WC run on SnGeTe₂Se₂, ultrathin sheet (remark: doubtful: it includes the strain energy of another functional's geometry) finished: mixing energy relative to isostructural SnGeSe₄ and SnGeTe₄ sheets = 32.23 meV/atom